Computed values

Compound; Symmetry; Case; experiment; Theory; Remark; Energy of formation [eV/atom]
hexagonal SrCu₃; P6₃/mmc; -; -; r2SCAN; -; -0.07
Hf2ZrTiSe8; P2; sheet, 1 layer; -; LDA; doubtful: it includes the strain energy of another functional's geometry; -1.26
hexagonal Zr₅ZnPb₃; P6₃/mcm; -; -; r2SCAN; -; -0.45
rhombohedral TaAlCo₃Cu; R3m; -; -; PBEsol; -; -0.17
MgZr2; C2/m; -; -; SevenNet-l3i5 (machine-learned potential); -; 0.07
monoclinic SnBi₄S₇; Cm; -; -; PBEsol; -; -0.38
tetragonal Ba₂Ca₂SbBiS; I4mm; -; -; PBEsol; -; -1.38
tetragonal Rb₂OsO₄; I-42m; -; -; MACE-MPA-0 (machine-learned potential); doubtful: it relaxed to a cell whose proportions differ from the given one's by over 8%; -1.51
La4Ga2Al; R-3m; -; -; r2SCAN; -; -0.44
tetragonal Ba₃EuH₄Cl₄; I4mm; -; -; HSE06; -; -1.71
hexagonal Y₃PtAl₃Si₂; P-62m; -; -; LDA; doubtful: it includes the strain energy of another functional's geometry; -0.95
monoclinic ordered Cd₀.₁₂₅Hg₀.₁₂₅Zn₀.₇₅Te; Cm; -; -; AM05; doubtful: it includes the strain energy of another functional's geometry; -0.23
tetragonal LuAg₄; I4/m; -; -; r2SCAN; -; -0.21
orthorhombic Nb₂WRh₃Al₆; Cmmm; -; -; PET-OMat-S (machine-learned potential); -; -0.60
orthorhombic FrCs₃CuBr₃; Amm2; -; -; PET-MAD-S 1.6 (machine-learned potential); -; -1.42
monoclinic ordered Hf₀.₅Zr₀.₅Br₂Cl; C2; -; -; r²SCAN+D3(BJ); -; -1.86
monoclinic ordered CaRhSn₀.₅Si₀.₅N; P2₁/m; -; -; PBEsol; -; -0.77
tetragonal ordered Mg₀.₅Hg₀.₅PbP₂; I-4; -; -; HSE06; -; 0.00
tetragonal HfZrSn; P4/nmm; -; -; PBEsol; -; -0.46
tetragonal Ti₄VGa₅; P4/mmm; -; -; r²SCAN+D3(BJ)-ATM; doubtful: it includes the strain energy of another functional's geometry; -0.49
orthorhombic HMgOF; Pmn2₁; -; -; SevenNet-0+D3(BJ) (machine-learned potential); -; -2.50
B1 barium oxide; -; -; formation enthalpy = -548.1 kJ/mol (cubic, 298 K); vdW-DF-C09; doubtful: it includes the strain energy of another functional's geometry; -2.92
BaPbCa2SbBiS; I4mm; -; -; rSCAN; -; -1.18
PbSn5Se6; C2/m; -; -; PBEsol; -; -0.46
tetragonal K₃OBr; P4/mbm; -; -; r²SCAN+D3(BJ)-ATM; -; -1.59
Ta3W3Al2; R32; -; -; rev-vdW-DF2; doubtful: it includes the strain energy of another functional's geometry; -0.09
hexagonal La₃RhAl₃Ge₂; P-62m; -; -; mBEEF; doubtful: it includes the strain energy of another functional's geometry; -0.84
Zr5Te6; P-3m1; -; -; HSE06; -; -1.06
hexagonal BaCdOS; P6₃mc; -; -; PBEsol; -; -1.72
Ba4Cu2O4IClBr2; Amm2; -; -; PBEsol; doubtful: it relaxed to a cell whose proportions differ from the given one's by over 8%; -2.02
tetragonal Y₂IrAuC; P4/mmm; -; -; HSE06; -; -0.82
orthorhombic Nb₆Mo₅Pt; Immm; -; -; r²SCAN+D3(BJ); -; -0.24